crystal  symmetry  system  theory  computed widest gap in the density of states around E_F [eV]  computed HOMO-LUMO energy gap ΔE_HL [eV]
Hg2MgTe5Zn2  Cm  neutral Zn antisite on the Hg site (site 1 of 2), 30-site supercell  N12-SX  1.108  1.108